First-principles data

[ωB97X-V] product complex of the vapor-phase ligand redistribution MoOF₄ + AlCl₃ → MoOClF₃ + AlCl₂F, singlet: F···Al separation in the additional bonding contact between the reactants = 1.81 angstrom, F-Al MBO (additional reactant–reactant bond) = 0.59, net charge of the first reactant fragment from Hirshfeld population analysis = 0.02 e